With hybrid DFT (HSE06), we obtain for K3SiTe3 (No. 12) a formation enthalpy of -0.9 eV atom⁻¹.
Calculations on La5Sn3 (P63/mcm) with DFT (PBEsol) yield an average volume per atom of 33 Å³/atom.